DFT results

Compound, Symmetry, Theory, Remark, Maximum zone-center phonon frequency (no LO-TO splitting) [cm⁻¹]
Cs2 Mg1 Se4 Sn1, I-42m, PET-MAD-S 1.6 (machine-learned potential), without LO-TO splitting, 287
Co2 Ni8 Pt1, C2/m, EAM (force field), without LO-TO splitting, 302
Ga1 Li5 Mn2, Pbam, PET-OMat-S (machine-learned potential), without LO-TO splitting, 392
Al1 Au1 Co1, F-43m, EAM (force field), not the ground state; without LO-TO splitting, 231